DFT results

According to DFT-r2SCAN, a sulfur–fluorine defect pair (SO–FO) in monoclinic hafnium oxide [No. 14] (remark: a level of F_O–S_O may be missing) has a metastable transition level (4+/3+) above Ev of -0.08 eV, a metastable triple donor level (3+/2+) above Ev of 1.38 eV, a metastable double donor level (2+/+) above Ev of 0.68 eV, a metastable donor level (+/0) above Ev of 4.55 eV and a metastable acceptor level (0/−) above Ev of 4.53 eV.